compound & system & theory & minimum internuclear distance r$_{min}$(Sc–C) [angstrom] & minimum internuclear distance r$_{min}$(Sc–Cl) [angstrom] \\
\hline
gaseous Sc(iPr)Cl2⁺ & doublet, rearranged, cation of: dichloro(isopropyl)scandium & ωB97X-D3(BJ) & 2.348 & 2.218 \\